First-principles data

## La4Cu6ZnCdSn8 (space group I-42m)
DFT-r2SCAN results
reflectance at 589 nm: 55.72 %
refractive index n (λ = 589 nm): 3.312
optical extinction coefficient at a wavelength of 589 nm: 3.366
refractive index n (λ = 193 nm): 1.099
optical extinction coefficient at a wavelength of 193 nm: 2.233

## cubic RbMgBO₃ (space group P2₁3), neutral oxygen vacancy defect, calculated in a cell of 24 atoms
EV93 results
reflectance at 589 nm: 6.724 %
refractive index n (λ = 589 nm): 1.700
optical extinction coefficient at a wavelength of 589 nm: 0.000
refractive index n (λ = 193 nm): 1.801
optical extinction coefficient at a wavelength of 193 nm: 0.221

## cubic Ru₃Pt₅Al₈ (space group Pm3̄m)
LAK results
remark: doubtful
reflectance at 589 nm: 45.56 %
refractive index n (λ = 589 nm): 2.554
optical extinction coefficient at a wavelength of 589 nm: 2.477

## cubic Li₈Rh₄Al₃Ga (space group P4̄3m)
DFT-r2SCAN results
reflectance at 589 nm: 68.74 %
refractive index n (λ = 589 nm): 1.704
optical extinction coefficient at a wavelength of 193 nm: 1.145

## orthorhombic Pt₂Ni₃GeSi₃ (space group Amm2)
DFT-PBEsol results
reflectance at 589 nm: 57.35 %
refractive index n (λ = 589 nm): 3.115
optical extinction coefficient at a wavelength of 589 nm: 3.504
refractive index n (λ = 193 nm): 1.901
optical extinction coefficient at a wavelength of 193 nm: 2.427

## tetragonal tungstic oxide (space group P4/nmm), iron dopant on a tungsten site, dopant: Fe, 12.5%
DFT-r2SCAN results
reflectance at 589 nm: 19.87 %
refractive index n (λ = 589 nm): 2.566
refractive index n (λ = 193 nm): 0.889
optical extinction coefficient at a wavelength of 193 nm: 1.427

## cubic elemental silver (space group Im3̄m)
DFT-r2SCAN results
reflectance at 589 nm: 95.87 %
refractive index n (λ = 589 nm): 0.109
expt.: Ag (Fm-3m): refractive index = 0.075 (at 700 nm)

## MgPtO3 (space group R3c), Cu substituting for Mg, 1 in 8
DFT-PBEsol results
reflectance at 589 nm: 40.60 %
refractive index n (λ = 589 nm): 4.071
refractive index n (λ = 193 nm): 1.252
optical extinction coefficient at a wavelength of 193 nm: 1.105

## tetragonal Mg₂HfZrRh₂Ga₂ (space group P4̄m2)
DFT-PBEsol results
remark: doubtful: the k-mesh, or the interpolation on it, may be too coarse
reflectance at 589 nm: 46.19 %
refractive index n (λ = 589 nm): 3.292
optical extinction coefficient at a wavelength of 589 nm: 2.459

## orthorhombic In₃Sn₃GaBi (space group Pmm2)
GAM results
reflectance at 589 nm: 88.80 %
refractive index n (λ = 589 nm): 1.387
optical extinction coefficient at a wavelength of 589 nm: 6.620
refractive index n (λ = 193 nm): 0.145
optical extinction coefficient at a wavelength of 193 nm: 1.972

## cubic MgHfRhGa (space group F4̄3m)
DFT-PBEsol results
remark: doubtful: the k-mesh, or the interpolation on it, may be too coarse
reflectance at 589 nm: 41.94 %
refractive index n (λ = 589 nm): 3.241
optical extinction coefficient at a wavelength of 589 nm: 2.084

## hexagonal TaTiPtAl₃ (space group P6₃mc)
BEEF-vdW results
reflectance at 589 nm: 55.03 %
refractive index n (λ = 589 nm): 3.441
optical extinction coefficient at a wavelength of 589 nm: 3.299
refractive index n (λ = 193 nm): 1.598
optical extinction coefficient at a wavelength of 193 nm: 2.576

## AgAlSnSe4 (space group Imma)
DFT-HSE06 results
reflectance at 589 nm: 26.06 %
refractive index n (λ = 589 nm): 3.002
optical extinction coefficient at a wavelength of 589 nm: 0.473
refractive index n (λ = 193 nm): 2.100
optical extinction coefficient at a wavelength of 193 nm: 2.304

## Lu4Te3S3O (space group C2)
DFT-PBEsol results
remark: doubtful: the result may have an error that comes from the set-up or the analysis
reflectance at 589 nm: 30.80 %

## Ta2PtAl3 (space group P63/mmc)
BEEF-vdW results
reflectance at 589 nm: 49.93 %
refractive index n (λ = 589 nm): 3.682
optical extinction coefficient at a wavelength of 589 nm: 2.738
refractive index n (λ = 193 nm): 1.935
optical extinction coefficient at a wavelength of 193 nm: 2.626

## cubic Mn₅Cr₃Co₄Ge₄ (space group P4̄3m)
DFT-PBEsol results
remark: doubtful
reflectance at 589 nm: 64.03 %
refractive index n (λ = 589 nm): 4.899
optical extinction coefficient at a wavelength of 589 nm: 4.436
refractive index n (λ = 193 nm): 1.733
optical extinction coefficient at a wavelength of 193 nm: 2.038

## TiCoSi (space group P-62m), Mg substituting for Ti, 16.7% Mg
DFT-PBEsol results
reflectance at 589 nm: 54.58 %
refractive index n (λ = 589 nm): 3.241
optical extinction coefficient at a wavelength of 589 nm: 3.249
refractive index n (λ = 193 nm): 1.856
optical extinction coefficient at a wavelength of 193 nm: 2.057

## ZrMo₂ Laves phase, neutral zirconium vacancy defect, calculated in a cell of 24 atoms
DFT-r2SCAN results
reflectance at 589 nm: 64.10 %
refractive index n (λ = 589 nm): 3.857
optical extinction coefficient at a wavelength of 589 nm: 4.403
refractive index n (λ = 193 nm): 1.034
optical extinction coefficient at a wavelength of 193 nm: 2.764

## Zr2TiFe2Cu (space group I4/mmm)
DFT-PBEsol results
reflectance at 589 nm: 56.49 %
refractive index n (λ = 589 nm): 3.506
optical extinction coefficient at a wavelength of 589 nm: 3.454
refractive index n (λ = 193 nm): 0.955
optical extinction coefficient at a wavelength of 193 nm: 2.476

## monoclinic BeCuSeTe (space group Cc)
DFT-r2SCAN results
reflectance at 589 nm: 7.762 %
refractive index n (λ = 589 nm): 1.326
optical extinction coefficient at a wavelength of 589 nm: 0.583
refractive index n (λ = 193 nm): 2.251
optical extinction coefficient at a wavelength of 193 nm: 1.837

## monoclinic MoVPtWSe₈ (space group P2)
MN15-L results
reflectance at 589 nm: 37.44 %
refractive index n (λ = 589 nm): 3.347
optical extinction coefficient at a wavelength of 589 nm: 1.582
refractive index n (λ = 193 nm): 1.670
optical extinction coefficient at a wavelength of 193 nm: 1.769

## graphite (carbon) (space group P6₃/mmc), substitutional cobalt impurity (site 1 of 2), dopant: Co, 3.57%
r2SCAN+rVV10 results
remark: doubtful: the moment doesn't fit the electron count, so bands are partly filled on this k-mesh
reflectance at 589 nm: 26.30 %
refractive index n (λ = 589 nm): 2.416
optical extinction coefficient at a wavelength of 589 nm: 1.202
refractive index n (λ = 193 nm): 0.720
optical extinction coefficient at a wavelength of 193 nm: 0.981

## triclinic Bi₃Sb₅O₁₄ (space group P1)
DFT-PBEsol results
reflectance at 589 nm: 19.83 %
refractive index n (λ = 589 nm): 2.563
optical extinction coefficient at a wavelength of 589 nm: 0.304
refractive index n (λ = 193 nm): 2.136
optical extinction coefficient at a wavelength of 193 nm: 1.645

## orthorhombic MgCd₂Y₃PtCu₂ (space group Amm2)
DFT-r2SCAN results
reflectance at 589 nm: 58.24 %
refractive index n (λ = 589 nm): 2.049
optical extinction coefficient at a wavelength of 589 nm: 3.214
refractive index n (λ = 193 nm): 1.176
optical extinction coefficient at a wavelength of 193 nm: 1.701